Calculations on Cu_i point defect near the interface of a-HfO2 on a-In3GaZn2O8 (in a-In3GaZn2O8, 0.5 Å from interface 2, bonded to 4 O + 1 Zn for q = +3 and 2 O + 1 Zn for q = +1) with TASK (remark: one site in one model; shallow levels aren't counted; includes a wider rearrangement of the stack) yield a q(E_F = E_VBM), a-In3GaZn2O8 of 3 e and a most stable charge state when E_F lies at the CBM of a-In3GaZn2O8 of 1 e.